Simulation summary

Crystal, Space group, Case, Theory, Remark, Result
amorphous InGaZnO4 (cooled at 3 K/ps), -, "Zn atom (bonded to 4 O; to 5 O without the defect; 2.51 Å from the defect) at an O vacancy (charge +2; the missing O was bonded to 2 In, 1 Ga and 1 Zn; nearest metals In at 2.4 Å, In at 2.5 Å, Zn at 2.5 Å, Ga at 2.9 Å and Ga at 3.4 Å)", HSE06 on r2SCAN geometries, such values missed their lab check; a learned potential made the glass, quadrupole coupling C_Q of ⁶⁷Zn 31.2 MHz
"bare NiAl(110) following fluorine adsorption, 13.0 × 10¹⁴ cm⁻² F added", -, "reaction HF(g) → F(surface) + 1/2 H2(g), surface unit cell of 0.92 nm²", RPBE//r2SCAN+rVV10, "r2SCAN+rVV10 missed its lab check; a rebuilt layer, which a real surface needn't reach", mean reaction energy (from zero up to this coverage) -1.16 eV
bare TiN(100) slab, -, "reaction [C6H5N]H* + MoF6 → [C6H5N]MoF5* + HF at a full inhibitor layer of aniline (bound by aniline → C6H6N* + ½ H2; 4.5 per nm²), 1.78 nm² surface unit cell, gas-phase pressure of 10 Pa", transition-state theory on r2SCAN+rVV10, "not checked against measurements; from a constrained structure, not a true saddle; the adsorbed precursor is ionized, so this holds only at about one per cell; the top may be a constrained point on the way into the layer; with estimated vibrations", "log10 of the net rate per site in s⁻¹, ignoring competing reactions (250 °C) -6.0; log10 of the net rate per site in s⁻¹, ignoring competing reactions (400 °C) -4.5; log10 of the net rate per site in s⁻¹, ignoring competing reactions (550 °C) -3.5"
"HCl adsorbed on Ge(100)-(2×1), with one SH and one H on each dimer, and every SH on the same side of the row", -, "coverage 0.78 per nm², intact", ωB97M-V//r2SCAN+rVV10, not checked against measurements, adsorption energy (negative if bound) -0.25 eV
orthorhombic Ru1 Sb1, #62, "(011) single crystal, transport along [100], fully diffuse surface scattering (p = 0)", r2SCAN + a Boltzmann size-effect model, not checked against measurements; its bulk resistivity comes from a calculation that missed its lab check, square-wire resistivity at 295 K (5 nm wide) 138 μΩ cm; square-wire resistivity at 295 K (10 nm wide) 117 μΩ cm; square-wire resistivity at 295 K (20 nm wide) 106 μΩ cm
zinc-blende BP, F-43m, Mo on B's site, DD-RSH-CAM, -, "distance from the Mo atom to its nearest neighbour, P (charge -1) 2.17 Å; displacement of the Mo atom from the lattice site (charge -1) 0.02 Å"
a-InGaZnO (In:Ga:Zn = 1:2:1), -, "O atom (neighbours Ga at 1.83 Å (which has 4 O), Ga at 1.85 Å (4 O), Zn at 1.99 Å (5 O); 2.86 Å from the defect) at an O vacancy holding one H (charge +1; as H on metal; the missing O was bonded to 1 In, 2 Ga and 1 Zn; nearest metals Zn at 1.9 Å, In at 2.0 Å, Ga at 2.4 Å, Ga at 2.9 Å and Ga at 3.2 Å)", DFT (r2SCAN), "not checked against measurements; a learned potential made the glass; includes a lasting rearrangement of the glass; without the cell's charged background, about 0.2 eV higher per unit of positive charge; with the core hole its sign may differ", initial-state O 1s binding-energy shift (relative to its element's mean in the defect-free film) 0.39 eV; initial-state O 1s binding-energy shift (relative to the same atom without the defect) 0.30 eV
"orthorhombic antipolar Hf0.5Zr0.5O2 (space group No. 61, Pbca) containing silicon on 6.25% of its cation sites", -, "in-plane lattice fixed to the polar phase's (111) plane at +1% biaxial strain, most stable orientation of this phase, one Hf15Zr15Si2O64 special quasirandom structure", DFT (LDA), not checked against measurements, shortest edge of the pseudocubic cell 4.989 Å; middle edge of the pseudocubic cell 5.021 Å; longest edge of the pseudocubic cell 5.193 Å
As(NH2)⁻(g) → As⁻(g) + NH2(g), -, -, ωB97M-V//ωB97X-D3(BJ), not checked against measurements, dissociation energy at 0 K 2.56 eV
Si-O bond breaking by H2PO4⁻(aq) in SiO2 modeled as a Si(OH)2F-OSiH3 cluster, -, "extra explicit waters: 3, etchant: 1 M, mechanism: associative", r2SCAN-D4/SMD//B3LYP-D4, "this method missed its lab check; in ωB97M-V/SMD it lies below a neighboring minimum, so is no barrier from that side", "Gibbs energy of the second transition state relative to the separated reactants (H transfer, 25 °C) 29.4 kJ/mol"
surface reaction CHOH* → HCO* + H* on the Si-terminated MnP-type RhSi(011) surface (axes b < a < c), -, -, r2SCAN+rVV10//rev-vdW-DF2, not checked against measurements, reaction energy (each species adsorbed separately) -0.45 eV
adsorbate-free Ru (0001) facet, -, "C atom (in CH2; bonded to 2 H, and to 3 Ru of the surface) of the adsorbed product of the step Me* → CH2* + H* (earlier: Me is adsorbed alone), adsorbate coverage of 0.99 per nm²", RPBE ΔSCF on r2SCAN+rVV10 geometries, the product may have lower forms, "core-level C 1s binding energy (from the Fermi level, calibrated to one measured line) 283.61 eV"
transition state for the gas-phase ligand-exchange reaction WOCl4 + SiH2I2 → WOCl3I + SiH2ClI, -, singlet pathway, ωB97X-D3(BJ), -, W-Cl distance (breaking bond) 2.68 Å; W-Cl Mayer bond order (breaking bond) 0.43; Si-I distance (breaking bond) 2.69 Å; Si-I Mayer bond order (breaking bond) 0.66; W-I distance (forming bond) 2.76 Å; W-I Mayer bond order (forming bond) 0.71
bare AlN(10-10), -, "band of the symmetric C-H stretch of CH3 bonded to N (2 modes per cell) at the reacting site after the step SiMe3(NMe2) → SiMe3* + NMe2*, 0.9 nm² supercell", r2SCAN+rVV10, the product may have lower forms, harmonic wavenumber (intensity-weighted mean) 2894 cm-1; anharmonic wavenumber (Morse estimate) 2751 cm-1; harmonic wavenumber with D in place of H 2078 cm-1
the reaction CCHCHCCCO* → CCHCHCC* + CO* on Ir(211), -, -, rev-vdW-DF2, this method missed its lab check, activation barrier from the adsorbed reactant 0.26 eV
"initially bare monoclinic HfO2(-111), after replacing 0.8 O per nm² by 2 F each", -, "reaction O(surface) + 2 HF(g) → 2 F(surface) + H2O(g), 1.31 nm² cell", RPBE//r2SCAN+rVV10, not checked against measurements, mean reaction energy (from zero up to this coverage) -1.92 eV
ZrCl(OH)⁺ formation from gas-phase ZrCl2(OH) (e⁻ + ZrCl2(OH) → ZrCl(OH)⁺ + Cl + 2e⁻), -, -, ωB97M-V//ωB97X-D3(BJ), not checked against measurements, thermochemical threshold energy at 0 K 12.03 eV
gas-phase ion-pair formation e⁻ + SiEtF2 → SiF2⁻ + C2H5⁺ + e⁻, -, -, r2SCAN-D4//ωB97X-D3(BJ), not checked against measurements, thermochemical threshold energy at 0 K 9.53 eV
a-InGaZnO (In:Ga:Zn = 5:1:6), -, "O atom (neighbours In at 2.02 Å (which has 5 O), In at 2.19 Å (6 O), In at 2.20 Å (7 O); 2.93 Å from the defect) at an O vacancy (charge +2; the missing O was bonded to 1 In and 3 Zn; nearest metals Zn at 1.8 Å, Zn at 2.4 Å, Zn at 2.5 Å, Zn at 2.9 Å and In at 3.2 Å)", LAK with a full core hole on r2SCAN geometries, such values missed their lab check; a learned potential made the glass, shift of the onset of the O K-edge absorption (relative to the same atom without the defect) -0.17 eV; shift of the centroid of the O K-edge absorption (relative to the same atom without the defect) -0.18 eV
β-trisilicon tetranitride, -, "O_{N}-Si_{N} complex, charge-state-specific ground-state geometry", DFT (r2SCAN), not checked against measurements, "relaxation volume (charge 0) 10.9 Å³; slope of the formation energy with tensile biaxial strain in the (001) plane (charge 0) -218 meV/%; slope of the formation energy with tensile strain under uniaxial stress along [100] (charge 0, minimum over orientations) -169 meV/%; slope of the formation energy with tensile strain under uniaxial stress along [100] (charge 0, maximum over orientations) 105 meV/%"
gas-phase ion-pair formation e⁻ + InH2(hmds) → InH2⁺ + hmds⁻ + e⁻, -, hmds: bis(trimethylsilyl)amido, ωB97M-V//ωB97X-D3(BJ), not checked against measurements, thermochemical threshold energy at 0 K 7.58 eV
HNEt2 adsorbed on bare Rh(111), -, "intact molecule, surface coverage 1.01 nm^-2", vdW-DF2, -, shortest bond from adsorbate N to surface Rh 2.29 Å
V_O filled by two H in amorphous Ga2O3, -, -, HISS, a learned potential made the glass; not checked against measurements, "standard deviation over sites of the lowest single-hop barrier (charge 0, from two H on metals to H2) 0.28 eV; standard deviation over sites of the lowest single-hop barrier (charge 0, H moves among the metals) 0.29 eV; standard deviation over sites of the lowest single-hop barrier (charge 0, from two H on metals to one H on metal and a hydroxyl) 0.37 eV"
the reaction C2H5* → CH3CH* + H* on Si-terminated NiSi2(111), -, -, rev-vdW-DF2, this method missed its lab check, activation barrier from the adsorbed reactant 1.79 eV